Simulation summary

LiSc(CN2)2 (Pbcn) by r²SCAN => mean atoms-in-molecules (AIM) charge on Li 0.91 e, mean atoms-in-molecules (AIM) charge on Sc 2.08 e, mean atoms-in-molecules (AIM) charge on C 1.80 e, mean atoms-in-molecules (AIM) charge on N -1.65 e
AcScWO6 (P-31c) by r²SCAN => mean atoms-in-molecules (AIM) charge on Sc 2.10 e, mean atoms-in-molecules (AIM) charge on Ac 2.43 e, mean atoms-in-molecules (AIM) charge on W 3.15 e, mean atoms-in-molecules (AIM) charge on O -1.28 e
TaNi3Pd2 (Cmmm) by r²SCAN => mean atoms-in-molecules (AIM) charge on Ta 1.48 e, mean atoms-in-molecules (AIM) charge on Ni -0.15 e, mean atoms-in-molecules (AIM) charge on Pd -0.51 e
Ba2SmCu3O6 (P4/mmm) by r²SCAN+U => mean atoms-in-molecules (AIM) charge on Ba 1.54 e, mean atoms-in-molecules (AIM) charge on Sm 2.19 e, mean atoms-in-molecules (AIM) charge on Cu 0.86 e, mean atoms-in-molecules (AIM) charge on O -1.31 e
C13H17FO3S (P21) by r²SCAN+rVV10 => mean atoms-in-molecules (AIM) charge on C 0.05 e, mean atoms-in-molecules (AIM) charge on H 0.05 e, mean atoms-in-molecules (AIM) charge on O -1.33 e, mean atoms-in-molecules (AIM) charge on S 3.27 e, mean atoms-in-molecules (AIM) charge on F -0.68 e
Ba3Fe2O5Te (P4/mmm) by r²SCAN => mean atoms-in-molecules (AIM) charge on Ba 1.49 e, mean atoms-in-molecules (AIM) charge on Fe 1.70 e, mean atoms-in-molecules (AIM) charge on O -1.31 e, mean atoms-in-molecules (AIM) charge on Te -1.33 e
Tl2AuCl4 (P4/mmm) by r²SCAN+rVV10 => mean atoms-in-molecules (AIM) charge on Tl 0.76 e, mean atoms-in-molecules (AIM) charge on Au 0.63 e, mean atoms-in-molecules (AIM) charge on Cl -0.54 e
KBr4 (P-1) by r²SCAN+rVV10 => mean atoms-in-molecules (AIM) charge on K 0.86 e, mean atoms-in-molecules (AIM) charge on Br -0.21 e
Pd2PtB (Imm2) by r²SCAN => mean atoms-in-molecules (AIM) charge on Pd -0.01 e, mean atoms-in-molecules (AIM) charge on Pt -0.42 e, mean atoms-in-molecules (AIM) charge on B 0.45 e
K2LiLuAs2 (Ibam) by r²SCAN+rVV10 => mean atoms-in-molecules (AIM) charge on K 0.75 e, mean atoms-in-molecules (AIM) charge on Li 0.87 e, mean atoms-in-molecules (AIM) charge on Lu 1.61 e, mean atoms-in-molecules (AIM) charge on As -1.99 e
C10H4F2O2S (Pnma) by r²SCAN+rVV10 => mean atoms-in-molecules (AIM) charge on C 0.28 e, mean atoms-in-molecules (AIM) charge on H 0.13 e, mean atoms-in-molecules (AIM) charge on O -1.17 e, mean atoms-in-molecules (AIM) charge on S 0.34 e, mean atoms-in-molecules (AIM) charge on F -0.68 e
Hf2Ti4In3 (C2/m) by r²SCAN => mean atoms-in-molecules (AIM) charge on Hf 0.49 e, mean atoms-in-molecules (AIM) charge on Ti 0.62 e, mean atoms-in-molecules (AIM) charge on In -1.15 e
Ba8IrPt2 (C2/m) by r²SCAN => mean atoms-in-molecules (AIM) charge on Ba 0.74 e, mean atoms-in-molecules (AIM) charge on Ir -2.08 e, mean atoms-in-molecules (AIM) charge on Pt -1.77 e
vacancy-ordered double perovskite Cs2TeBr6 by r²SCAN+rVV10 => mean atoms-in-molecules (AIM) charge on Cs 0.86 e, mean atoms-in-molecules (AIM) charge on Te 1.42 e, mean atoms-in-molecules (AIM) charge on Br -0.52 e
V4SnC2S (P-6m2) by r²SCAN => mean atoms-in-molecules (AIM) charge on V 1.34 e, mean atoms-in-molecules (AIM) charge on Sn -0.57 e, mean atoms-in-molecules (AIM) charge on C -1.81 e, mean atoms-in-molecules (AIM) charge on S -1.16 e
Y2In (Pnma) by r²SCAN => mean atoms-in-molecules (AIM) charge on Y 1.22 e, mean atoms-in-molecules (AIM) charge on In -2.44 e
Ba (Cmcm) by r²SCAN => mean atoms-in-molecules (AIM) charge on Ba 0.00 e
Y12Ni6In (Im-3) by r²SCAN => mean atoms-in-molecules (AIM) charge on Y 1.25 e, mean atoms-in-molecules (AIM) charge on Ni -1.85 e, mean atoms-in-molecules (AIM) charge on In -2.52 e
Cs2BaPbSb2 (Pmc21) by r²SCAN+rVV10 => mean atoms-in-molecules (AIM) charge on Cs 0.66 e, mean atoms-in-molecules (AIM) charge on Ba 1.29 e, mean atoms-in-molecules (AIM) charge on Pb -0.03 e, mean atoms-in-molecules (AIM) charge on Sb -1.30 e
Sm2NBr2Cl (C2/m) by r²SCAN+rVV10 => mean atoms-in-molecules (AIM) charge on Sm 1.96 e, mean atoms-in-molecules (AIM) charge on N -1.76 e, mean atoms-in-molecules (AIM) charge on Br -0.70 e, mean atoms-in-molecules (AIM) charge on Cl -0.77 e
Co2GaGe2 (P-3m1) by r²SCAN => mean atoms-in-molecules (AIM) charge on Co -0.30 e, mean atoms-in-molecules (AIM) charge on Ga 0.40 e, mean atoms-in-molecules (AIM) charge on Ge 0.10 e
Ag3Zn12Ga (P4/mmm) by r²SCAN => mean atoms-in-molecules (AIM) charge on Ag -0.36 e, mean atoms-in-molecules (AIM) charge on Zn 0.10 e, mean atoms-in-molecules (AIM) charge on Ga -0.14 e
LaRu2GeP (I4mm) by r²SCAN => mean atoms-in-molecules (AIM) charge on La 1.58 e, mean atoms-in-molecules (AIM) charge on Ru -0.41 e, mean atoms-in-molecules (AIM) charge on Ge -0.17 e, mean atoms-in-molecules (AIM) charge on P -0.59 e
In8Ga (I4/mmm) by r²SCAN => mean atoms-in-molecules (AIM) charge on In 0.02 e, mean atoms-in-molecules (AIM) charge on Ga -0.14 e